Calculated properties

DFT-r2SCAN predicts that the TaPt₂(001) surface (Pnma) (film thickness 17.0 Å) has a surface energy per unit area of 2.19 J m-2.
DFT-HSE06 predicts that Ag₂AlGaTe₄ (I4̄) (remark: doubtful: it includes the strain energy of another functional's geometry) has an E_mix (ref. AgAlTe₂ and AgGaTe₂, both I4̄2d) of 0.690 meV atom⁻¹.
r²SCAN+SOC predicts that Ga_Al (next to 8 Al, 3 Mo and 1 W) in WMo₂Al₈ (C2/m) (1/24 substitution) has an energy of substitution of 0.29 eV.
DFT-HSE06 predicts that CaCu₃SiGe₃O₁₂ (R3̄) has a transverse acoustic velocity v_T in polycrystalline form of 4.983 km s⁻¹ and a θ_D from elastic constants of 788.3 K.